Simulation summary

RPBE//r2SCAN+rVV10 gives the reaction HCl(g) → Cl(surface) + 1/2 H2(g) on Ge(111)-Cl surface with 9.6 nm⁻² of additional adsorbed Cl on top of one Cl per top Ge atom (surface unit cell of 1.25 nm²) (remark: r2SCAN+rVV10 missed its lab check on metals; a rebuilt layer, which a real surface needn't reach) an average reaction energy from zero to this coverage of -0.04 eV.

r2SCAN+rVV10 predicts that the reaction H2O(g) → O(surface) + H2(g) on initially bare Ir(100), after adsorbing 3.4 O per nm² (1.18 nm² cell) (remark: this method missed its lab check) has an average reaction energy from zero to this coverage of 0.29 eV.

RPBE//r2SCAN+rVV10 gives the reaction H(surface) + 1/2 I2(g) → I(surface) + 1/2 H2(g) on 4H-SiC(0001) (top Si atoms each bonded to one H) after replacing 3.1 H/nm² with I (surface unit cell of 0.98 nm²) (remark: r2SCAN+rVV10 missed its lab check on metals; on the hexagonally stacked one of this polytype's two terraces) an average reaction energy from zero to this coverage of -0.42 eV.